At the r2SCAN level, a Hg₂CdF₆(111) slab (Cmce, no. 64) shows a surface energy per unit area of 0.44 J m-2.
According to r2SCAN, a Mn₂FeRu(001) slab (P4/mmm, no. 123) has a surface energy per unit area of 2.36 J m-2.